Task: estimate the PBEsol result for ThAsS (P4/nmm).
Answer: electron-phonon resistivity at 300 K 18 μΩ-cm

Q: What does r2SCAN give for KOH (P2₁/c)?
A: The magnetic moment is 0.0 μB per atom.

Q: What does r2SCAN+rVV10 give for ThSe₂ (Pnma)?
A: The effective hole mass mh* along the direction of largest mass is 0.94 m0, the energy separation between the highest and second-highest valence bands at the VBM k-point is 0.13 eV, the smallest vertical gap to the next band up among states near the conduction band edge is 0.64 eV, the minimum VB1–VB2 splitting over states near the VBM is 0.04 eV and the larger of the average electron and hole effective masses is 0.74 m0.

Task: estimate the HSE06 result for BaHgS₂ (R3̄m).
Answer: theoretical smallest direct band-gap energy Eg,dir 3.98 eV